DFT results

compound  symmetry  system  functional  result
O$_{9}$ReW$_{2}$  Cmmm  -  LDA  volume 13 Å³/atom
Au$_{2}$MgP  Pnma  same cell size and shape as MgNi$_{2}$P  PBEsol  mean distance to the nearest neighbour 2.444 Å; mean distance from the Au site to its 11 nearest neighbours 2.590 Å